First-principles data

bare W(110) surface, reaction HfCl4 → HfCl3* + Cl* at a full inhibitor layer of 2,2,6,6-tetramethyl-3,5-heptanedione (enol) (bound by Hthd → C11H19O2* + ½ H2; 1.3 per nm²), less one molecule per cell,, 1.48 nm² periodic slab, gas held at 10 Pa; transition-state theory on r2SCAN+rVV10 (remark: not checked against measurements; the product can fall back, so it assumes a further step that takes 1 s; with estimated vibrations); log10 of the net rate per site in s⁻¹, ignoring competing reactions (150 °C) -1.1; log10 of the net rate per site in s⁻¹, ignoring competing reactions (250 °C) -0.8; log10 of the net rate per site in s⁻¹, ignoring competing reactions (350 °C) -0.6
a-HfO2 with a surface OH coverage of 6.7 per nm², reaction O-H* + HfCp(NMe2)3 → O-Hf(C5H5)(NMe2)2* + HNMe2 (HfCp(NMe2)3 = (cyclopentadienyl)tris(dimethylamido)hafnium) at a full inhibitor layer of 3-hexyne (bound by hexyne + H* → C6H11*; 2.5 per nm²), 1.19 nm² periodic slab, gas held at 10 Pa; transition-state theory on ωB97M-V//r2SCAN+rVV10 (remark: not checked against measurements; a surface atom is drawn up, over an unknown barrier; an unconfirmed saddle; one patch of a glass that a learned potential made; with estimated vibrations); log10 of the net rate per site in s⁻¹, ignoring competing reactions (150 °C) -22.9; log10 of the net rate per site in s⁻¹, ignoring competing reactions (250 °C) -19.9; log10 of the net rate per site in s⁻¹, ignoring competing reactions (350 °C) -17.8
a-TiO2 with a surface OH coverage of 4.1 per nm², reaction O-H* + Ru(EtCp)2 → O-Ru(EtCp)* + EtCpH (Ru(EtCp)2 = bis(ethylcyclopentadienyl)ruthenium) at a full inhibitor layer of trimethoxy(propyl)silane (bound by Si(nPr)(OMe)3 + H* → SiC5H13O2* + CH4O; 2.0 per nm²), less one molecule per cell,, 1.46 nm² periodic slab, gas held at 10 Pa; transition-state theory on HSE06-D3(BJ)//r2SCAN+rVV10 (remark: not checked against measurements; one patch of a glass that a learned potential made; the product can fall back, so it assumes a further step that takes 1 s; with estimated vibrations); log10 of the net rate per site in s⁻¹, ignoring competing reactions (150 °C) -15.9; log10 of the net rate per site in s⁻¹, ignoring competing reactions (250 °C) -12.8; log10 of the net rate per site in s⁻¹, ignoring competing reactions (350 °C) -10.2
bare Ru(0001) surface, reaction Ru(EtCp)(dmpd) → C14H19Ru* + H* (by C-H scission; Ru(EtCp)(dmpd) = (2,4-dimethylpentadienyl)(ethylcyclopentadienyl)ruthenium) at a full inhibitor layer of 3-hexyne (bound by hexyne → C6H9* + ½ H2; 3.2 per nm²), 1.57 nm² periodic slab, gas held at 10 Pa; transition-state theory on r2SCAN+rVV10 (remark: not checked against measurements; a product has no bond to the surface, and might desorb; assumes that the H is carried off; with estimated vibrations); log10 of the net rate per site in s⁻¹, ignoring competing reactions (150 °C) -17.2; log10 of the net rate per site in s⁻¹, ignoring competing reactions (250 °C) -14.1; log10 of the net rate per site in s⁻¹, ignoring competing reactions (350 °C) -12.0
a-SiO2 with a surface OH coverage of 4.1 per nm², reaction [C4H12NSi]* + Mo(C6H6)2 → [C4H12NSi]Mo(C6H6)* + C6H6 at a full inhibitor layer of bis(dimethylamino)dimethylsilane (bound by SiMe2(NMe2)2 + H* → SiC4H12N* + C2H7N; 2.1 per nm²), 1.45 nm² periodic slab, gas held at 10 Pa; transition-state theory on HSE06-D3(BJ)//r2SCAN+rVV10 (remark: not checked against measurements; a structure isn't fully relaxed; from a constrained structure, not a true saddle; one patch of a glass that a learned potential made; the slab has a lower form; with estimated vibrations); log10 of the net rate per site in s⁻¹, ignoring competing reactions (150 °C) -19.4; log10 of the net rate per site in s⁻¹, ignoring competing reactions (250 °C) -15.1; log10 of the net rate per site in s⁻¹, ignoring competing reactions (350 °C) -12.2
Si(100)-(2×1), with one H on each dimer atom, reaction Si-H* + Hf(MeCp)2Me(OMe) → Si-Me* + HfH(MeCp)2(OMe) (Hf(MeCp)2Me(OMe) = methoxo(methyl)bis(methylcyclopentadienyl)hafnium), 1.18 nm² cell, gas at 10 Pa; transition-state theory on optB88-vdW//r2SCAN+rVV10 (remark: r2SCAN+rVV10 missed its lab check on sticking probabilities; with estimated vibrations); log10 of the net rate per site in s⁻¹, ignoring competing reactions (150 °C) -10.5; log10 of the net rate per site in s⁻¹, ignoring competing reactions (250 °C) -9.1; log10 of the net rate per site in s⁻¹, ignoring competing reactions (350 °C) -8.1; log10 of the net rate per site in s⁻¹, ignoring competing reactions (450 °C) -7.3
a-WO3 with 4.1 OH/nm² (W native oxide model), reaction O-H* + MoO2Cl2 → O-MoO2Cl* + HCl at a full inhibitor layer of butanethiol (bound by BuSH + OH* → C4H9S* + H2O; 4.1 per nm²), less one molecule per cell,, 1.46 nm² periodic slab, gas held at 10 Pa; transition-state theory on rev-vdW-DF2//r2SCAN+rVV10 (remark: not checked against measurements; one patch of a glass that a learned potential made; with estimated vibrations); log10 of the net rate per site in s⁻¹, ignoring competing reactions (250 °C) -5.2; log10 of the net rate per site in s⁻¹, ignoring competing reactions (400 °C) -4.2; log10 of the net rate per site in s⁻¹, ignoring competing reactions (550 °C) -3.6
bare Mo(110), reaction Mo(CO)6 → Mo(CO)6* (between the inhibitors) at a full inhibitor layer of pyridine (bound by pyridine → C5H4N* + ½ H2; 4.6 per nm²), less one molecule per cell,, 1.54 nm² cell, gas at 10 Pa; transition-state theory on r2SCAN+rVV10 (remark: not checked against measurements; from a constrained structure, not a true saddle; other bonds change too; the product can fall back, so it assumes a further step that takes 1 s; the top may be a constrained point on the way into the layer; with estimated vibrations); log10 of the net rate per site in s⁻¹, ignoring competing reactions (150 °C) 4.1; log10 of the net rate per site in s⁻¹, ignoring competing reactions (250 °C) 3.5; log10 of the net rate per site in s⁻¹, ignoring competing reactions (350 °C) 1.9
bare Cu(111) surface, reaction [C5H9O2]* + Ru(tmm)(CO)3 → [C5H9O2]Ru(tmm)(CO)2* + CO (Ru(tmm)(CO)3 = tricarbonyl(trimethylenemethane)ruthenium) at a full inhibitor layer of pivalic acid (bound by tBuCOOH → C5H9O2* + ½ H2; 3.4 per nm²), 1.48 nm² periodic slab, gas held at 10 Pa; transition-state theory on r2SCAN+rVV10 (remark: not checked against measurements; a higher saddle may lie on the way; an unconfirmed saddle; with estimated vibrations); log10 of the net rate per site in s⁻¹, ignoring competing reactions (150 °C) -28.0; log10 of the net rate per site in s⁻¹, ignoring competing reactions (250 °C) -22.8; log10 of the net rate per site in s⁻¹, ignoring competing reactions (350 °C) -19.2
a-Al2O3 with a surface OH coverage of 7.2 per nm², reaction MoCl5 → MoCl4* + Cl* at a full inhibitor layer of butyl(dimethylamino)dimethylsilane (bound by SiMe2(nBu)(NMe2) + H* → SiC6H15* + C2H7N; 2.7 per nm²), less one molecule per cell,, 1.11 nm² periodic slab, gas held at 10 Pa; transition-state theory on r2SCAN+rVV10 (remark: not checked against measurements; an unconfirmed saddle; one patch of a glass that a learned potential made; the product can fall back, so it assumes a further step that takes 1 s; the reference layer relaxed to a lower form; the slab has a lower form; with estimated vibrations); log10 of the net rate per site in s⁻¹, ignoring competing reactions (250 °C) -7.1; log10 of the net rate per site in s⁻¹, ignoring competing reactions (400 °C) -8.6; log10 of the net rate per site in s⁻¹, ignoring competing reactions (550 °C) -9.5
a-Ta2O5 with a surface OH coverage of 4.7 per nm², reaction O-H* + MoO2Cl2 → O-MoO2Cl* + HCl at a full inhibitor layer of butylphosphonic acid (bound by BuPO3H2 + OH* → PC4H10O3* + H2O; 4.7 per nm²), less one molecule per cell,, 1.27 nm² periodic slab, gas held at 10 Pa; transition-state theory on HSE06-D3(BJ)//r2SCAN+rVV10 (remark: not checked against measurements; one patch of a glass that a learned potential made; the reference layer relaxed to a lower form; the slab has a lower form; with estimated vibrations); log10 of the net rate per site in s⁻¹, ignoring competing reactions (250 °C) -7.0; log10 of the net rate per site in s⁻¹, ignoring competing reactions (400 °C) -5.6; log10 of the net rate per site in s⁻¹, ignoring competing reactions (550 °C) -4.7
bare TiN(100), reaction SiMe3(NEt2) → C7H18NSi* + H* (by C-H scission, with the H going to the surface's N; SiMe3(NEt2) = (diethylamino)trimethylsilane), 1.16 nm² cell, gas at 10 Pa; transition-state theory on r2SCAN+rVV10 (remark: this method missed its lab check on sticking probabilities; the product can fall back, so it assumes a further step that takes 1 s; with estimated vibrations); log10 of the net rate per site in s⁻¹, ignoring competing reactions (150 °C) -13.3; log10 of the net rate per site in s⁻¹, ignoring competing reactions (250 °C) -13.6; log10 of the net rate per site in s⁻¹, ignoring competing reactions (350 °C) -13.7; log10 of the net rate per site in s⁻¹, ignoring competing reactions (450 °C) -13.8
Si0.5Ge0.5(100), with OH on each dimer's Si and H on its Ge, on alternate sides of the row, reaction Ge-H* + aniline → Ge-NHPh* + H2, 1.22 nm² cell, gas at 10 Pa; transition-state theory on ωB97M-V//r2SCAN+rVV10 (remark: r2SCAN+rVV10 missed its lab check on sticking probabilities; one random arrangement of the alloy; with estimated vibrations); log10 of the net rate per site in s⁻¹, ignoring competing reactions (150 °C) -14.0; log10 of the net rate per site in s⁻¹, ignoring competing reactions (250 °C) -11.6; log10 of the net rate per site in s⁻¹, ignoring competing reactions (350 °C) -10.0; log10 of the net rate per site in s⁻¹, ignoring competing reactions (450 °C) -8.8
amorphous MoO3, OH coverage 4.1 nm⁻² (native MoOx model), reaction O-H* + HfCl4 → O-HfCl3* + HCl at a full inhibitor layer of aniline (bound by aniline + OH* → C6H6N* + H2O; 2.7 per nm²), 1.46 nm² periodic slab, gas held at 10 Pa; transition-state theory on rev-vdW-DF2//r2SCAN+rVV10 (remark: not checked against measurements; a structure isn't fully relaxed; from a constrained structure, not a true saddle; one patch of a glass that a learned potential made; with estimated vibrations); log10 of the net rate per site in s⁻¹, ignoring competing reactions (150 °C) 4.2; log10 of the net rate per site in s⁻¹, ignoring competing reactions (250 °C) 4.1; log10 of the net rate per site in s⁻¹, ignoring competing reactions (350 °C) 3.8
NH2/OH/NH-terminated amorphous Si2N2O (1.7, 3.4 and 3.4 groups/nm², respectively), reaction N-H* + MoF6 → N-MoF5* + HF, 1.18 nm² periodic slab, gas held at 10 Pa; transition-state theory on optB88-vdW//r2SCAN+rVV10 (remark: r2SCAN+rVV10 missed its lab check on sticking probabilities; includes a surface proton's move; its edge-sharing tetrahedra may be unusually reactive; one patch of a glass that a learned potential made; other bonds change too; the adsorbed by-product has given its proton to another atom; the slab has a lower form; with estimated vibrations); log10 of the net rate per site in s⁻¹, ignoring competing reactions (150 °C) -1.1; log10 of the net rate per site in s⁻¹, ignoring competing reactions (250 °C) -1.2; log10 of the net rate per site in s⁻¹, ignoring competing reactions (350 °C) -1.2; log10 of the net rate per site in s⁻¹, ignoring competing reactions (450 °C) -1.2
amorphous Si3N4 with 4.3 NH2 and 4.3 NH per nm², reaction N-H* + WOCl4 → N-WCl4(OH)*, 1.16 nm² cell, gas at 10 Pa; transition-state theory on optB88-vdW//r2SCAN+rVV10 (remark: r2SCAN+rVV10 missed its lab check on sticking probabilities; includes a surface proton's move; its edge-sharing tetrahedra may be unusually reactive; one patch of a glass that a learned potential made; other bonds change too; the product can fall back, so it assumes a further step that takes 1 s; the slab has a lower form); log10 of the net rate per site in s⁻¹, ignoring competing reactions (150 °C) -4.8; log10 of the net rate per site in s⁻¹, ignoring competing reactions (250 °C) -3.8; log10 of the net rate per site in s⁻¹, ignoring competing reactions (350 °C) -3.2; log10 of the net rate per site in s⁻¹, ignoring competing reactions (450 °C) -4.1
bare tetragonal W2N(001), of the β-Mo2N type, reaction SiMe3(NMe2) → SiMe3* + NMe2* (SiMe3(NMe2) = (dimethylamino)trimethylsilane), 1.46 nm² periodic slab, gas held at 10 Pa; transition-state theory on rev-vdW-DF2//r2SCAN+rVV10 (remark: this method missed its lab check on sticking probabilities; a lower path may exist; a structure isn't fully relaxed; its electronic state is in doubt; the product can fall back, so it assumes a further step that takes 1 s; the slab has a lower form; with estimated vibrations); log10 of the net rate per site in s⁻¹, ignoring competing reactions (150 °C) 0.3; log10 of the net rate per site in s⁻¹, ignoring competing reactions (250 °C) -2.5; log10 of the net rate per site in s⁻¹, ignoring competing reactions (350 °C) -4.9; log10 of the net rate per site in s⁻¹, ignoring competing reactions (450 °C) -6.5
native copper oxide modeled as Cu2O(100) with 5.6 bridging OH nm⁻², reaction O-H* + WF6 → O-WF5* + HF, 1.43 nm² periodic slab, gas held at 10 Pa; transition-state theory on r2SCAN+rVV10 (remark: this method missed its lab check on sticking probabilities); log10 of the net rate per site in s⁻¹, ignoring competing reactions (150 °C) 2.5; log10 of the net rate per site in s⁻¹, ignoring competing reactions (250 °C) 2.0; log10 of the net rate per site in s⁻¹, ignoring competing reactions (350 °C) 1.7; log10 of the net rate per site in s⁻¹, ignoring competing reactions (450 °C) 1.5